Computed values

According to HSE06+D3(BJ), VPtSe2Te2 (Cm) (all spins aligned parallel) has a computed band gap of 0.0 eV.